amorphous HfO2 with 6.7 OH per nm², (cyclopentadienyl)tris(dimethylamido)hafnium adsorbed on a full inhibitor layer of (dimethylamino)trimethylsilane (bound by SiMe3(NMe2) + H* → SiC3H9* + C2H7N; 2.5 per nm²), less one molecule per cell,, 1.19 nm² cell by transition-state theory on rev-vdW-DF2//r²SCAN+rVV10 (remark: not checked against measurements; one patch of a glass that a learned potential made; with estimated vibrations) -> kB T² d ln k_des/dT for molecular desorption at 250 °C 0.85 eV, log10 of the molecular desorption rate constant in s⁻¹ at 150 °C 9.0, log10 of the molecular desorption rate constant in s⁻¹ at 250 °C 10.9, log10 of the molecular desorption rate constant in s⁻¹ at 350 °C 12.2
a-SiO2 (4.1 OH/nm²), MoOCl4 adsorbed on a full inhibitor layer of trimethoxy(propyl)silane (bound by Si(nPr)(OMe)3 + H* → SiC5H13O2* + CH4O; 2.8 per nm²), less one molecule per cell,, 1.45 nm² surface unit cell by transition-state theory on HSE06-D3(BJ)//r²SCAN+rVV10 (remark: not checked against measurements; one patch of a glass that a learned potential made; the slab has a lower form; with estimated vibrations) -> kB T² d ln k_des/dT for molecular desorption at 400 °C 0.95 eV, log10 of the molecular desorption rate constant in s⁻¹ at 250 °C 7.4, log10 of the molecular desorption rate constant in s⁻¹ at 400 °C 9.5, log10 of the molecular desorption rate constant in s⁻¹ at 550 °C 10.8
amorphous Si3N4 surface with 4.3 NH2 nm⁻² and 4.3 NH nm⁻², tetrakis(dimethylamido)molybdenum adsorbed on a full inhibitor layer of acetylacetone (enol) (bound by Hacac + NH2* → C5H7O2* + NH3; 3.4 per nm²), 1.16 nm² surface unit cell by transition-state theory on rev-vdW-DF2//r²SCAN+rVV10 (remark: not checked against measurements; one patch of a glass that a learned potential made; the slab has a lower form; with estimated vibrations) -> kB T² d ln k_des/dT for molecular desorption at 250 °C 0.84 eV, log10 of the molecular desorption rate constant in s⁻¹ at 150 °C 9.7, log10 of the molecular desorption rate constant in s⁻¹ at 250 °C 11.7, log10 of the molecular desorption rate constant in s⁻¹ at 350 °C 12.9
a-Al2O3 (7.2 OH/nm²), MoO2Br2 adsorbed, 1.11 nm² surface unit cell by transition-state theory on optB88-vdW//r²SCAN+rVV10 (remark: not checked against measurements; includes a surface proton's move; one patch of a glass that a learned potential made; the slab has a lower form) -> kB T² d ln k_des/dT for molecular desorption at 250 °C 1.50 eV, log10 of the molecular desorption rate constant in s⁻¹ at 150 °C 0.5, log10 of the molecular desorption rate constant in s⁻¹ at 250 °C 3.9, log10 of the molecular desorption rate constant in s⁻¹ at 350 °C 6.2, log10 of the molecular desorption rate constant in s⁻¹ at 450 °C 7.9
clean tungsten (110) surface, (cyclopentadienyl)tris(dimethylamido)hafnium adsorbed on a full inhibitor layer of C6H6 (bound by C6H6 → C6H5* + ½ H2; 2.7 per nm²), less one molecule per cell,, 1.48 nm² surface unit cell by transition-state theory on optB88-vdW//r²SCAN+rVV10 (remark: not checked against measurements; with estimated vibrations) -> kB T² d ln k_des/dT for molecular desorption at 250 °C 1.79 eV, log10 of the molecular desorption rate constant in s⁻¹ at 150 °C 2.7, log10 of the molecular desorption rate constant in s⁻¹ at 250 °C 6.8, log10 of the molecular desorption rate constant in s⁻¹ at 350 °C 9.5
clean ruthenium (0001) surface, thiophene adsorbed, 1.01 nm² surface unit cell by transition-state theory on optB88-vdW//r²SCAN+rVV10 (remark: not checked against measurements) -> kB T² d ln k_des/dT for molecular desorption at 250 °C 2.39 eV, log10 of the molecular desorption rate constant in s⁻¹ at 150 °C -10.2, log10 of the molecular desorption rate constant in s⁻¹ at 250 °C -4.7, log10 of the molecular desorption rate constant in s⁻¹ at 350 °C -1.0, log10 of the molecular desorption rate constant in s⁻¹ at 450 °C 1.6